Q: What does GGA-PBEsol give for a HfRhCoGa(110) slab (F-43m) (slab thickness = 4.3 Å)?
A: The mean distance to the nearest neighbour is 2.456 Å, the distance between the film's outermost nuclei is 2.235 Å and the shortest distance between two atoms is 2.390 Å.

Task: estimate the r2SCAN meta-GGA result for a SrNiSi2(11-20) slab (R3m) (slab thickness = 3.9 Å).
Answer: mean distance to the nearest neighbour 2.490 Å, distance between the film's outermost nuclei 2.341 Å and shortest distance between two atoms 2.274 Å

Q: What does r2SCAN meta-GGA give for a Nb3WMo2(010) slab (Cm) (slab thickness = 9.6 Å)?
A: The mean distance to the nearest neighbour is 2.633 Å, the distance between the film's outermost nuclei is 8.124 Å and the shortest distance between two atoms is 2.466 Å.

Task: estimate the r2SCAN meta-GGA result for the (110) surface of CaPtP (P213) (8.7 Å film).
Answer: mean distance to the nearest neighbour 2.490 Å, distance between the film's outermost nuclei 7.874 Å and shortest distance between two atoms 2.267 Å

Task: estimate the r2SCAN meta-GGA result for an YZr2Ga(110) slab (Cmcm) (slab thickness = 4.2 Å).
Answer: mean distance to the nearest neighbour 2.807 Å, distance between the film's outermost nuclei 3.394 Å and shortest distance between two atoms 2.678 Å

Task: estimate the r2SCAN meta-GGA result for an IrZn8(100) slab (I4/mmm) (slab thickness = 16.3 Å).
Answer: mean distance to the nearest neighbour 2.635 Å, distance between the film's outermost nuclei 14.99 Å and shortest distance between two atoms 2.573 Å

Task: estimate the HSE06 hybrid DFT result for an YScIn2N4(110) slab (P4mm) (slab thickness = 11.7 Å).
Answer: mean distance to the nearest neighbour 2.250 Å, distance between the film's outermost nuclei 9.551 Å and shortest distance between two atoms 2.162 Å

Q: What does r2SCAN meta-GGA give for a rutile-type molybdenum(IV) oxide(110) slab (slab thickness = 3.5 Å)?
A: The mean distance to the nearest neighbour is 1.946 Å, the distance between the film's outermost nuclei is 2.650 Å and the shortest distance between two atoms is 1.894 Å.

Task: estimate the r2SCAN meta-GGA result for a CrB-type tantalum monoboride(100) slab (slab thickness = 8.2 Å).
Answer: mean distance to the nearest neighbour 2.082 Å, distance between the film's outermost nuclei 6.402 Å and shortest distance between two atoms 1.796 Å

Task: estimate the r2SCAN meta-GGA result for a TaPt(001) slab (Cmcm) (slab thickness = 13.4 Å).
Answer: mean distance to the nearest neighbour 2.700 Å, distance between the film's outermost nuclei 11.53 Å and shortest distance between two atoms 2.628 Å

Task: estimate the GGA-PBEsol result for a (100) slab of ZrCoBC (approximately 10 Å thick, indexed in the ordered unit cell, with Mn on the outermost Co sites).
Answer: mean distance to the nearest neighbour 1.814 Å, height between the outermost atoms 8.760 Å and distance from a replaced site to the nearest atom of the rest of the film 2.117 Å

Q: What does GGA-PBEsol give for a CoNiCu4(11-20) slab (R-3m) (slab thickness = 5.7 Å)?
A: The mean distance to the nearest neighbour is 2.306 Å, the distance between the film's outermost nuclei is 4.024 Å and the shortest distance between two atoms is 2.281 Å.